Within HSE06 hybrid DFT, Y at the Al position in wurtzite aluminum nitride (charge +1, spin 1/2, about Cs symmetry, nucleus: N with 3 Al at 1.91 to 1.96 Å and 1 Y at 2.21 Å, with the most spin) is found to have a net p spin on the atom (in its PAW sphere) of 0.451 electrons. Within DLPNO-CCSD(T)/CBS//B3LYP-D4 plus ωB97M-V/SMD solvation, the reaction of SiF₃(CH₂SiH₃) with H₃PO₄ in aqueous solution to form SiH₃(CH₃) and SiF₃(OP(O)(OH)₂) (undissociated solutes at 1 mol L⁻¹ in pure water, no explicit solvent molecules) (remark: checked against only a few measurements) is found to have a Gibbs energy of reaction at 25 °C of -61.6 kJ/mol. wurtzite Zn0.67Mg0.33O with In on 4.17% of the cation sites and compensating vacancies on 2.08% of the cation sites (stress-free, one quasi-random Zn29Mg16In2O48 cell) was studied in HSE06 on r2SCAN+rVV10 geometries (remark: this method missed its lab check), where its calculated band gap (counting any defect levels) equals 2.86 eV. The Ta-La pair (Ta_Hf–La_Zr) in ordered Hf₀.₅Zr₀.₅O₂ [Pc, no. 7] (polar orthorhombic phase, Hf and Zr in alternate (001) planes, charge -1, spin 1/2, about C1 symmetry, nucleus: Zr with 7 O at 2.04 to 2.26 Å, 3.45 Å from the atom with the most spin) was studied in DD-PBE0 on HSE06 geometries (remark: not checked against measurements), where its quadrupole coupling eQVzz/h of ⁹¹Zr equals -13.3 MHz. Within r2SCAN meta-GGA, an O atom (bonded to 2 Ga and 2 Zn; 2.93 Å from the defect) at an O vacancy holding two H (charge +2; as one H on metal and a hydroxyl; the missing O was bonded to 3 Ga; nearest metals Ga at 1.8 Å, Ga at 1.8 Å, Ga at 2.5 Å, Ga at 3.3 Å and Ga at 3.4 Å) in a-GaZnO (Ga:Zn = 5:1) (remark: not checked against measurements; a learned potential made the glass; without the cell's charged background, about 0.2 eV higher per unit of positive charge; with the core hole its sign may differ) is found to have an initial-state O 1s binding-energy shift (relative to its element's mean in the defect-free film) of 0.42 eV and an initial-state O 1s binding-energy shift (relative to the same atom without the defect) of 0.18 eV. Within r2SCAN meta-GGA, P on Si's site with added H near the interface of HfO2/SiO2 on Si(001) (distance from interface 1 2.1 Å, within Si, upper (001) face adjoining SiO₂) (remark: one site in one model; includes a wider rearrangement of the stack; not checked against measurements) is found to have a binding energy (positive if bound) relative to a free H atom (charge +1 before and after) of 0.88 eV, a binding energy (positive if bound) relative to a free H atom (charge 0 before and after) of 3.07 eV, a binding energy (positive if bound) relative to a free H atom (Fermi level at the VBM of Si) of 2.64 eV, a binding energy (positive if bound) relative to a free H atom (Fermi level at mid-gap of Si) of 3.02 eV and a binding energy (positive if bound) relative to a free H atom (Fermi level at the CBM of Si) of 3.07 eV. Ca at the Al position in aluminum antimonide (AlSb) [F4̄3m, no. 216] (atoms exchanged with reservoirs of the pure elements) was studied in r2SCAN+rVV10 with HSE06 band edges (remark: not checked against measurements), where its formation energy with Fermi level in mid gap equals 0.05 eV and its most stable charge with Fermi level in mid gap equals -1 e. Within r2SCAN+rVV10, the reaction Y-O + NH3 → Y-NH2 + H-O of one molecule with one Y-O bond in Y₂Si₂O₇ with an amorphous structure (one representative site: d(Y–O) = 2.3 Å, attacked Y neighbors 7 O, leaving O neighbors 1 Si + 3 Y, ∠Y–O–X = 98°, 105°, 129° from this bond) (remark: a learned potential made the glass) is found to have a zero-point correction to the energy of the molecule beside the bond before it reacts (relative to the free gas and the empty glass) of 0.14 eV. Within rev-vdW-DF2, the elementary step cyclo[C(CH(CH₃)₂)CHCHC(CH₃)(O)CHCH]* + O* -> cyclo[C(C(CH₃)₂)CHCHC(CH₃)(O)CHCH]* + OH* on the Ru(101̄1) surface (remark: not checked against measurements) is found to have a reaction energy (each species adsorbed separately) of 0.14 eV. Within HSE06 ΔSCF on r2SCAN+rVV10 geometries, a Si atom (in SiH3; bonded to 3 H, and to Ge of the surface) of reacted SiH3Cl (split into SiH3 (on Ge) and Cl (on Ge)) on unpassivated germanium (100) in the p(2×2) tilted-dimer structure (at a coverage of 0.78/nm²) (remark: not checked against measurements; other products may be lower) is found to have a core-level Si 2p3/2 binding-energy shift (relative to Si bonded to 3 H and Cl in gaseous SiH3Cl) of -3.19 eV. Rh(100) slab with a CH₃C adsorbate layer (surface cell area 1.16 nm²) was studied in RPBE//rev-vdW-DF2, where its mean formation energy per adsorbate (0.9 per nm², against CH4(g) and H2(g)) equals 1.50 eV, its mean formation energy per adsorbate (3.4 per nm², against CH4(g) and H2(g)) equals 1.56 eV, its mean formation energy per adsorbate (5.2 per nm², against CH4(g) and H2(g)) equals 1.63 eV, its mean formation energy per adsorbate (6.9 per nm², against CH4(g) and H2(g)) equals 1.70 eV, its mean formation energy per adsorbate (7.7 per nm², against CH4(g) and H2(g)) equals 1.91 eV and its mean formation energy per adsorbate (8.6 per nm², against CH4(g) and H2(g)) equals 2.10 eV. N diffusion along the coincidence interface of Cu(111) with N-terminated wurtzite AlN(000-1) (matched at 13:9 surface cells, rotated by 13.9°, AlN strained by -2.2% and -2.2%) was studied in DFT (PBEsol) (remark: the same calculation in r2SCAN missed its lab check; an idealized interface; the cell's two interfaces act on each other across the thin layer), where its energy of the substitutional N above the most stable state of N there equals 0.48 eV and its energy of the interstitial N above the most stable state of N there equals 0.00 eV. A surface O atom (bonded to Si, and to Sn of the adsorbate; level with the adsorbate-free surface's top heavy atom) beside the adsorbed product of the step O-H* + Sn(NMe2)4 → O-Sn(NMe2)3* + HNMe2 on OH- and H-passivated Si(100)-2×1 (one of each per dimer, OH lining one side of the row and H the other) (at a coverage of 0.85/nm²) was studied in PBEsol ΔSCF on r2SCAN+rVV10 geometries (remark: its lab check passed, but had no case like this; the surface is metastable, as it has a lower form; the product may have lower forms), where its core-level O 1s binding energy (from the vacuum level of the adsorbate-free surface, calibrated to one measured line) equals 535.33 eV. Within rev-vdW-DF2, CH₂CHCH₂-precovered Ir(111) (3.1 CH₂CHCH₂ per nm²) with adsorbed Ir(CH₂CHCH₂)(CO)₃ (surface cell area 1.61 nm²) (remark: a bond is so stretched that an adsorbate may be little more than its pieces; a ligand is bound by another atom than usual) is found to have a net Bader charge on the adsorbate of -0.69 e, a work function change on adsorption of 0.26 eV and a highest harmonic wavenumber of the adsorbate of 3143 cm-1. Within HSE06 hybrid DFT, a regular Si–Si bond with an extra S near the interface of SiO₂ on Si₀.₅Ge₀.₅(001) strained to the silicon lattice (located in Si₀.₅Ge₀.₅, interface 1 at a distance of 1.6 Å) (remark: one site in one model; not checked against measurements) is found to have a binding energy (positive if bound) relative to a free S atom (charge 0 before and after) of 3.54 eV, a binding energy (positive if bound) relative to a free S atom (Fermi level at the VBM of Si0.5Ge0.5) of 3.54 eV, a binding energy (positive if bound) relative to a free S atom (Fermi level at mid-gap of Si0.5Ge0.5) of 3.54 eV and a binding energy (positive if bound) relative to a free S atom (Fermi level at the CBM of Si0.5Ge0.5) of 3.54 eV. gaseous AlBr2 (name: aluminium dibromide) was studied in binary-encounter-Bethe (BEB) theory on G0W0 levels//ωB97X-D3(BJ) (remark: not checked against measurements), where its total electron-impact ionization cross section at 10 eV equals 0.177 Å², its total electron-impact ionization cross section at 12 eV equals 0.809 Å², its total electron-impact ionization cross section at 15 eV equals 3.03 Å², its total electron-impact ionization cross section at 20 eV equals 6.24 Å², its total electron-impact ionization cross section at 30 eV equals 9.77 Å² and its total electron-impact ionization cross section at 50 eV equals 11.8 Å². the aqueous equilibrium [Cd(H3SiO4)(H2O)5]⁺ + H3SiO4⁻ ⇌ [Cd(H3SiO4)2(H2O)4] + H2O (ligand, in any protonation state: silicate) was studied in ωB97M-V/SMD//B3LYP-D4 with 12 explicit outer waters (remark: this method missed its lab check; the method's mean absolute error on like measurements is 2.5 log units), where its log10 of the binding constant at 25 °C equals 3.7 and its standard Gibbs energy of reaction at 25 °C equals -21.3 kJ/mol. Within PBEsol ΔSCF on r2SCAN geometries, the Si-Be pair (Si_C–Be_C) in diamond (carbon) (charge 0, atom: C with 3 C at 1.52 to 1.54 Å and 1 Si at 1.80 Å, 1.8 Å from the defect) (remark: such values missed their lab check; one k-point can split like atoms by about 0.3 eV) is found to have a core-level C 1s binding-energy shift (relative to the perfect crystal) of -1.32 eV. Within r2SCAN with a full core hole, an O atom (neighbours Ga at 1.81 Å (which has 4 O), Ga at 1.86 Å (4 O), Ga at 2.11 Å (5 O)) in a-InGaO (In:Ga = 1:5) (pristine structure from quench run 6, 1 eV line broadening, absolute energy scale set by the measured peak of ZnO) (remark: not checked against measurements; a learned potential made the glass) is found to have a peak cross-section of the O K-edge absorption (1st of 3 peaks) of 1.11 Mb, a peak cross-section of the O K-edge absorption (2nd of 3 peaks) of 0.90 Mb and a peak cross-section of the O K-edge absorption (3rd of 3 peaks) of 0.46 Mb. Within DFT-LDA, a parallel bilayer of MoSi₂N₄ sliding from AbBcBbA BcCaCcB to AbBcBbA CaAbAaC stacking (-2% in-plane biaxial strain, sites labeled bottom to top, uppercase for anions and lowercase for cations) (remark: not checked against measurements) is found to have a 2D elastic constant C11 of one layer of 626.4 N/m and a 2D elastic constant C12 of one layer of 206.5 N/m. Within HSE06 (relaxed in HSE06), interstitial O in amorphous In-Ga-Zn oxide (In:Ga:Zn = 1:1:2) (mean over sites) (remark: a learned potential made the glass; not checked against measurements; it may sooner change its charge at some sites; a lower hop is often missed) is found to have a lowest single-hop barrier (charge -2, the spare oxide ion moves on) of 0.90 eV. Within r2SCAN meta-GGA, an In atom (bonded to 6 O; to 7 O without the defect; 3.68 Å from the defect) at an O vacancy (charge +2; the missing O was bonded to 1 In and 2 Zn; nearest metals In at 2.2 Å, Zn at 2.3 Å, Zn at 2.5 Å, In at 3.2 Å and In at 3.7 Å) in amorphous In-Zn oxide (In:Zn = 5:1) (remark: not checked against measurements; a learned potential made the glass; without the cell's charged background, about 0.2 eV higher per unit of positive charge; with the core hole its sign may differ) is found to have an initial-state In 1s binding-energy shift (relative to its element's mean in the defect-free film) of 0.20 eV and an initial-state In 1s binding-energy shift (relative to the same atom without the defect) of -0.04 eV. Within r2SCAN with HSE06 band edges, Fe on Li's site in ferroelectric LiTaO3 [R3c] (remark: this method missed its lab check on levels) is found to have a zero phonon line (hole capture at charge +1) of 3.31 eV, a relaxation energy (hole capture at charge +1) of 0.94 eV, a mean phonon energy (hole capture at charge +1) of 69 meV, a lower bound on the Huang Rhys factor (hole capture at charge +1) of 13.6, a classical barrier to nonradiative capture (hole capture at charge +1) of 1.50 eV and an emission width at 300 K (hole capture at charge +1) of 0.64 eV. Within DFT (PBEsol), polar orthorhombic (Pca21) HfO2 with Ba on 6.25% of the cation sites and compensating vacancies on 3.12% of the O sites ((111) film at 0% biaxial strain, one quasi-random Hf30Ba2O62 cell, single domain, axis 1 the long one and 3 along the polarization as counted from fluorite) (remark: not checked against measurements) is found to have a piezoelectric constant d33,f of a clamped film (along its normal) of -4.17 pm/V. Within HSE06 on r2SCAN geometries, an O atom (bonded to 3 Ga; 3.61 Å from the defect) at an O vacancy holding one H (charge +1; as H on metal; the missing O was bonded to 3 Ga; nearest metals Ga at 1.8 Å, Ga at 2.2 Å, Ga at 2.3 Å, Ga at 3.1 Å and Ga at 3.6 Å) in glassy Ga₂O₃ (remark: such values missed their lab check; a learned potential made the glass) is found to have a quadrupole coupling C_Q of ¹⁷O of 5.03 MHz. Within HSE06 on r2SCAN geometries, a Zn atom (bonded to 4 O at 1.94 to 2.07 Å) in a-InZnO (In:Zn = 1:2) (defect-free, melt-quenched sample 7) (remark: such values missed their lab check; a learned potential made the glass) is found to have a quadrupole coupling C_Q of ⁶⁷Zn of 12.8 MHz. Within r2SCAN+rVV10, an O dangling bond (backed by three Hf) with added H near the interface of amorphous HfO2 on monolayer MoS2 (distance from interface 2 into the amorphous HfO₂: 1.5 Å) (remark: one site in one model; the defect moves or rebonds away from this site; a lower structure may be missing; not checked against measurements) is found to have a binding energy (positive if bound) relative to interstitial H 5.4 Å into the amorphous HfO2 (Fermi level at the VBM of monolayer MoS2) of 0.07 eV. Within HSE06 hybrid DFT, the Hf-C pair (Hf_Si–C_Si) in beta-silicon nitride [P6₃/m, no. 176] (ground-state structure at each charge state q) (remark: not checked against measurements) is found to have a change in formation energy at a hydrostatic volume change of -1.5% (charge 0) of 114 meV, a change in formation energy at a hydrostatic volume change of +1.5% (charge 0) of -121 meV, a change in formation energy at -2% biaxial strain in the (001) plane (charge 0) of 425 meV, a change in formation energy at +2% biaxial strain in the (001) plane (charge 0) of -584 meV, a change in formation energy at -1% strain under uniaxial stress along [100] in the most favourable orientation (charge 0) of -42 meV and a change in formation energy at +1% strain under uniaxial stress along [100] in the most favourable orientation (charge 0) of -249 meV. Within PBEsol on HSE06 geometries, Cr on Ga's site in zinc-blende GaAs [F-43m] (charge 0, spin 3/2, about C3v symmetry, nucleus: Ga with 4 As at 2.44 to 2.45 Å, 4.1 Å from the atom with the most spin, mean of 3 alike) is found to have a net spin on the atom (in its Voronoi cell) of 0.021 electrons. Mn diffusing by the vacancy mechanism in iridium monosilicide (IrSi) [Pnma, no. 62] (Ir-substitutional, in a pair with V_Ir, axes chosen so that c > a > b) was studied in PBEsol on r2SCAN geometries (remark: not checked against measurements), where its solute-vacancy binding energy (positive if they attract) equals 0.03 eV. The reaction H* + H* → H2(g) (recombinative desorption) at two top atoms that face each other across a trough (In-H and P-H) on otherwise clean InP(110) (1.47 nm² cell) was studied in r2SCAN+rVV10 (remark: this method missed its lab check on barriers), where its activation barrier equals 0.72 eV and its reverse barrier (from the adsorbed products) equals 0.87 eV. Within HSE06 on r2SCAN geometries, an H atom (neighbours Zn at 1.64 Å (which has 3 O), In at 1.98 Å (5 O); nearest O at 2.70 and 2.76 Å) at an O vacancy holding one H (charge 0; as H on metal; the missing O was bonded to 3 In and 1 Zn; nearest metals Zn at 1.8 Å, In at 2.2 Å, In at 2.4 Å, In at 2.6 Å and Zn at 3.0 Å) in amorphous InGaZnO4 (remark: a learned potential made the glass; it may ionize in a larger cell; this form is never the stable one in HSE06) is found to have a net s spin on the atom (in its PAW sphere) of 0.001 electrons.